First-principles data

monoclinic HfO2 (P21/c), interstitial N, charge -1, on the O site with 3 Hf at 2.04 to 2.14 Å, atom: Hf with 1 N at 2.09 Å and 7 O at 2.10 to 2.30 Å, 2.1 Å from the defect
functional: HSE06 ΔSCF on r²SCAN geometries
remark: such values missed their lab check, which had only other elements; the frozen core may make Hf's shifts 10 to 20% too large
core-level Hf 4f binding-energy shift (relative to the perfect crystal): -0.56 eV

gas-phase dissociative ionization e⁻ + ZnCl2(py) → ZnCl(py) + Cl⁺ + 2 e⁻, py: pyridine
functional: B2GP-PLYP-D3(BJ)//ωB97X-D3(BJ)
remark: not checked against measurements
thermochemical threshold energy at 0 K: 17.60 eV

4H-SiC (P6_3mc, hexagonal), Al_{Si}, 4H polytype, charge 0, spin 1/2, on the hexagonal site of Si, about C1 symmetry, nucleus: C with 4 Si at 1.89 to 1.90 Å, 6.07 Å from the atom with the most spin
functional: HSE06
remark: the cell is far too small for this state; sensitive to the k-mesh
net spin on the atom (in its Voronoi cell): 0.049 electrons
net s spin on the atom (in its PAW sphere): 0.002 electrons
net p spin on the atom (in its PAW sphere): 0.031 electrons

Si36F8O68 model of FSG (SiOF) containing 7 atom % F, reaction Si-F + H2 → Si-H + HF of one molecule with one Si-F bond, one 1.58 Å bond sampled as typical, leaving F initially bonded to 1 Si, attacked Si lying 1.58 Å from its F neighbour and 1.60, 1.61 and 1.61 Å from its three O neighbours
functional: r²SCAN+rVV10
remark: this method missed its lab check on reaction energies; the glass is a bond-switching model
reaction energy (from the free gas and the empty glass, with the by-product removed to the gas, negative if favourable): 1.50 eV

the gas-phase dissociative ionization e⁻ + Al(OEt)2 → Al(OEt) + OEt⁺ (rearranged) + 2 e⁻
functional: PBE0-D3(BJ)//ωB97X-D3(BJ)
remark: not checked against measurements
thermochemical threshold energy at 0 K: 9.01 eV

Co (Fm-3m, cubic), N_{i} migration, ferromagnetic phase, in N2 at P = 1 bar, infinite-dilution behavior and no compound precipitation assumed
functional: PBEsol + harmonic transition-state theory on rescaled RPBE geometries and vibrations
remark: the same calculation in RPBE missed its lab check on diffusivities; beyond the dilute limit, so only a formal value
log10 of the permeability in atoms/(m s) (100 °C): -0.7

GaCl2(OH2)⁺ + Cl + 2e⁻ channel in electron ionization of gaseous GaCl3(OH2)
functional: CCSD(T)//ωB97X-D3(BJ)
remark: not checked against measurements
thermochemical threshold energy at 0 K: 11.31 eV

gas-phase reaction IrCp(CO)2 → IrCp(CO) + CO
functional: ωB97M-V//PBE0-D3(BJ)
remark: not checked against measurements; a ground state's spin is unsure
reaction enthalpy at 298 K: 271.4 kJ/mol

MFM capacitor at 0 V (ferroelectric: tetragonal P4mm BaTiO3 (001), both electrodes: Cr (001)), 16 cation planes thick, ending in TiO2 below and BaO above, bcc Cr strained to fit the film, single domain, polarized away from the top interface, reached by spontaneous reversal from the opposite polarity, at the interface that the polarization points away from
functional: r²SCAN+rVV10
remark: not checked against measurements
distance from the film's outermost cations to the electrode's first plane: 2.56 Å
buckling of the electrode's first plane: 0.40 Å
Bader charge of the nearer half of the electrode: 2.02 e/nm²
mean Bader charge of the film's outermost O: -1.25 e
greatest height of the film's O beyond its outermost cations: 0.61 Å

reaction Rh(acac)3* → Rh(CH3C(O)CHC(CH2)O)(acac)2* + H* on Si-terminated MnP-type RhSi(011) (axes b < a < c), acac: acetylacetonate
functional: harmonic transition-state theory on optB88-vdW//rev-vdW-DF2
remark: the same calculation in rev-vdW-DF2 missed its lab check on barriers; the barrier may be too low, as DFT didn't follow the whole path
log10 of the forward rate constant in s⁻¹ (200 °C): 4.7
log10 of the forward rate constant in s⁻¹ (300 °C): 6.1
log10 of the forward rate constant in s⁻¹ (400 °C): 7.0
log10 of the backward rate constant in s⁻¹ (300 °C, per site at unit coverages): -14.4
log10 of the reaction probability per collision from the gas (300 °C): 0.0

interstitial H in amorphous Ga-Zn-O with an Ga/Zn atomic ratio of 5/1, simulation cell of 174 atoms, sample ID 2
functional: DD-PBE0
remark: a learned potential made the glass; the activation energy is too high, to judge by measurements
long-range migration barrier from the deepest site (charge +1): 0.98 eV

one N atom replacing one O atom in amorphous In-Ga-Zn oxide (In:Ga:Zn atomic ratio 4:1:1), O site with d(O–Ga) = 1.82 Å and d(O–In) = 2.11, 2.17 Å in the defect-free cell
functional: r2SCAN
remark: a learned potential made the glass; not checked against measurements, and a related check on crystals missed; one site in one model
transition level above valence band (+1/-1): 0.80 eV

interstitial C at the coincidence interface of Si-terminated NiSi2(111) with Ti-terminated TiN(111), optimal segregation site, A = 0.88 nm² per solute, coincidence lattice of 7:12 surface meshes, azimuthal rotation 10.9°, TiN strained by -2.8% and -2.8%
functional: r2SCAN
remark: an idealized interface, with no sites tried inside the TiN
shortest C-Si distance from the solute: 1.79 Å
shortest C-Ti distance from the solute: 1.96 Å
shortest C-Ni distance from the solute: 1.98 Å
Bader charge of the C solute: -2.04 e
Voronoi volume of the C solute: 9.9 Å³

aqueous In-N scission with OH⁻ as the etching species (InCl2(H2O)-NH2 cluster for InN), 3 additional explicit water molecules, 1 M etchant, hydrolysis
functional: ωB97M-V/C-PCM//B3LYP-D4
remark: this method missed its lab check; the change with temperature is unreliable; the metal has fewer neighbors than in many solids, so may react far more easily than its film; the metal may hold too few waters; ωB97M-V's barriers on metals are below measured ones
log10 of the Eyring rate per bond in s⁻¹ (80 °C, 1 mol/L of etchant): 6.3

Al3Ni5 (Cmmm, orthorhombic), random distribution of nickel vacancies, c = 6.2/100 per lattice site, or 10% relative to Ni sites only, static ions, directional average
functional: PBEsol + Kubo-Greenwood
remark: not checked against measurements; may be somewhat high, as the method gives the perfect crystal a resistivity too; a cell changed shape, which a film might not allow
residual resistivity: 55.0 μΩ cm
residual resistivity per defect concentration: 8.8 μΩ cm per % of sites

gas-phase reaction Al(EtCp) → Al + EtCp
functional: r²SCAN+rVV10//PBE0-D3(BJ)
remark: not checked against measurements
reaction enthalpy at 298 K: 374.7 kJ/mol

amorphous indium gallium zinc oxide with an atomic ratio of In:Ga:Zn = 1:2:1, O atom (bonded to 2 In and 2 Ga; 3.22 Å from the defect) at an O vacancy (charge 0; the missing O was bonded to 3 In; nearest metals In at 1.8 Å, In at 2.0 Å, In at 2.6 Å, Ga at 3.4 Å and Ga at 4.0 Å)
functional: HSE06 on r²SCAN geometries
remark: such values missed their lab check; a learned potential made the glass; includes a lasting rearrangement of the glass
quadrupole coupling C_Q of ¹⁷O: -3.18 MHz

uncovered (111) face of CoSi2 with a terminal silicon–cobalt–silicon trilayer, O atom (bonded to C, and to Si of the surface) of intact adsorbed COS, surface coverage 0.91 nm⁻²
functional: RPBE ΔSCF on r²SCAN+rVV10 geometries
remark: its lab check passed, but had no case like this; at best metastable, as a reacted form is lower
core-level O 1s binding energy (from the Fermi level, calibrated to one measured line): 531.58 eV

Sc/Ta co-substituted ZrO2 (monoclinic, P21/c) with cation fractions of 6.25% and 6.25%, respectively, cell and ions relaxed to zero stress, single Zr28Sc2Ta2O64 SQS cell
functional: r²SCAN+rVV10
mean static permittivity (at fixed strain): 20.1
lowest principal static permittivity (at fixed strain): 16.2
middle principal static permittivity (at fixed strain): 21.2
highest principal static permittivity (at fixed strain): 22.8

MgO (Fm-3m, cubic), C_{Mg}, q = +2, C relaxed off-site, no electron–phonon scattering, defect density 1e20 cm⁻³
functional: PBEsol (partly with r²SCAN force constants) + T-matrix and Boltzmann transport
remark: the same calculation in r2SCAN missed its lab check on dopants that give free carriers
lattice thermal conductivity at 300 K (with only the defect's mass change): 51.8 W/(m K)

gas-phase dissociative electron attachment e⁻ + MoCp2Br2 → MoCp2Br⁻ + Br
functional: ωB97M-V//ωB97X-D3(BJ)
remark: not checked against measurements
thermochemical threshold energy at 0 K: 1.16 eV

free-standing Hf0.5Zr0.5O2 slab (parent phase: tetragonal P42/nmc, orientation: (112), cation layers: 8), indexed with a = 3.6 Å, b = 3.6 Å, c = 5.2 Å, alternating Hf/Zr planes, +3% in-plane biaxial strain, unpassivated
functional: r²SCAN+rVV10
remark: not checked against measurements
energy of the equally strained crystal that it was cut from relative to the bulk monoclinic (P21/c) phase without strain: 141.3 meV per cation

O vacancy with added H near the amorphous SiO2/amorphous InGaZnO4 interface (model 2), 1.3 Å deep in a-InGaZnO4, measured from interface 2
functional: HSE06
remark: one site in one model; one charge is only metastable; the glass itself may hold the carrier; the passivant doesn't stay bonded at the defect; its depth differs with its charge; this method missed its lab check
transition level above valence band of amorphous InGaZnO4 (+3/+1): 3.09 eV

rearranged form of fluorinated β-Ga2O3(010), with terminal F and bridging F, after replacing 2.2 O per nm² by 2 F each, reaction O(surface) + 2 HF(g) → 2 F(surface) + H2O(g), 1.37 nm^2 surface supercell
functional: HSE06//r²SCAN+rVV10
remark: not checked against measurements; a rebuilt layer, which a real surface needn't reach
mean reaction energy (from zero up to this coverage): -0.79 eV
mean reaction energy (from 1.5 per nm² up to this coverage): -0.74 eV

amorphous InGaZnO4, O atom (bonded to 4 Zn; 2.61 Å from the defect) at interstitial H (charge -1; as H on metal; nearest metals Zn at 1.7 Å, Ga at 1.8 Å, Zn at 2.7 Å, Ga at 2.9 Å and Zn at 3.0 Å)
functional: r2SCAN
remark: such values missed their lab check; a learned potential made the glass; usually not the lowest form at this charge
quadrupole coupling C_Q of ¹⁷O: 2.16 MHz
field-gradient asymmetry η: 0.67

gas-phase dissociative ionization e⁻ + Ga(SiMe3)Cl2 → Ga(SiMe3)Cl⁺ (rearranged) + Cl + 2 e⁻
functional: r²SCAN-D4//ωB97X-D3(BJ)
remark: not checked against measurements
thermochemical threshold energy at 0 K: 9.96 eV

a-Ta2O5 with a surface OH coverage of 4.7 per nm², reaction O-H* + HfCpCl3 → O-Hf(C5H5)Cl2* + HCl (HfCpCl3 = trichloro(cyclopentadienyl)hafnium), supercell area 1.27 nm², p_gas = 10 Pa
functional: transition-state theory on rev-vdW-DF2//r²SCAN+rVV10
remark: not checked against measurements; one patch of a glass that a learned potential made; other bonds change too; the slab has a lower form; with estimated vibrations
Arrhenius activation energy of desorption of the gaseous product (250 °C): 0.49 eV
log10 of the rate constant of desorption of the gaseous product in s⁻¹ (250 °C): 11.3

oxygen interstitial defect in amorphous In-Ga-Zn oxide of metal composition In:Ga:Zn = 3:2:1, at a site where it rests at charge 0 as a peroxide ion, with O bonded to Ga at 1.97 Å, Ga at 2.02 Å, Zn at 2.15 Å, and O bonded to In at 2.18 Å, Zn at 2.24 Å
functional: HSE06
remark: a learned potential made the glass; not checked against measurements, and a related check on crystals missed; the RPA puts such levels lower in energy; one site in one model
transition level below conduction band (0/-2): 0.68 eV

non-crystalline In-Zn oxide of metal composition In:Zn = 5:1, O atom (bonded to 3 In; 2.86 Å from the defect) at an O vacancy (charge 0; the missing O was bonded to 1 In and 2 Zn; nearest metals In at 1.7 Å, Zn at 1.7 Å, Zn at 2.6 Å, In at 3.5 Å and In at 3.6 Å)
functional: r2SCAN
remark: such values missed their lab check; a learned potential made the glass
quadrupole coupling C_Q of ¹⁷O: 5.14 MHz
field-gradient asymmetry η: 0.32

SiF3CH3(a) → CH3(a) + SiF3(a) at the Si-terminated TaSi2(10-12) surface
functional: optB88-vdW//rev-vdW-DF2
remark: not checked against measurements
reaction energy (each species adsorbed separately): -0.15 eV

gas-phase dissociation MgCl(NEt2) → MgCl + NEt2
functional: B2GP-PLYP-D3(BJ)//ωB97X-D3(BJ)
remark: not checked against measurements
bond dissociation energy at 0 K: 3.01 eV

polar orthorhombic (Pca21) HfO2 with Ca on 3.12% of the cation sites and compensating vacancies on 1.56% of the O sites, (001) film at +2% biaxial strain, one quasi-random Hf31CaO63 cell, uniform polarization reversal with the polar and spacer layers swapping roles
functional: LDA
remark: not checked against measurements
switching barrier: 24.0 meV per formula unit
energy of the reversed state relative to the start, with the dopants left in place: 13.2 meV per formula unit
spontaneous polarization (half the charge switched along c): 47.2 μC/cm²